Q: What does GLLB-SC give for 8H-silicon carbide [P63mc] (+1.6% isotropic strain within the (0001) plane)?
A: The calculated smallest direct gap is 4.070 eV.
In experiments on unstrained SiC (3C, F-43m), the smallest direct gap is 5.8 eV (X5v-X1c critical point transition, assigned with band calculation, reflectivity).

Q: What does DFT (PBEsol) give for K2P4S7 [C2/c]?
A: The calculated smallest direct gap is 1.683 eV.